DFT results

HSE06-D3(BJ) on r2SCAN+rVV10 geometries predicts that a bilayer of MoSiGeN4 (N-Ge-N-Mo-N-Si-N from the bottom) on WSi2N4 midway between AbBcBbA BaAcAaB and AbBcBbA CbBaBbC stacking (stacking listed bottom to top, anions in uppercase, layers strained to a common in-plane lattice constant) (remark: not checked against measurements) has an electrostatic potential offset between vacuum plateaus (top minus bottom) of 596.5 mV.

optB86b-vdW predicts that a bilayer of GaSe-type In2SSe (S-In-In-Se from the bottom) in AbbA BaaB stacking (stacking listed bottom to top, anions in uppercase) (remark: not checked against measurements) has an electrostatic potential offset between vacuum plateaus (top minus bottom) of 393.0 mV, a rigid-layer shear mode frequency of 12.8 cm^-1 and a rigid-layer compressional mode frequency of 25.6 cm^-1.

rev-vdW-DF2 predicts that a bilayer of GaSe-type Ga2SSe (Se-Ga-Ga-S from the bottom) on ZrS2 in AbC AbbA stacking (stacking listed bottom to top, anions in uppercase, layers strained to a common in-plane lattice constant) (remark: not checked against measurements) has an electrostatic potential offset between vacuum plateaus (top minus bottom) of -148.4 mV, a rigid-layer shear mode frequency of 18.1 cm^-1 and a rigid-layer compressional mode frequency of 34.2 cm^-1.

HSE06-D3(BJ) on r2SCAN+rVV10 geometries predicts that a bilayer of GaSe-type GaInS2 (S-Ga-In-S from the bottom) on SnS2 midway between AbC AbbA and AbC BccB stacking (stacking listed bottom to top, anions in uppercase, layers strained to a common in-plane lattice constant) (remark: not checked against measurements) has an electrostatic potential offset between vacuum plateaus (top minus bottom) of -436.6 mV.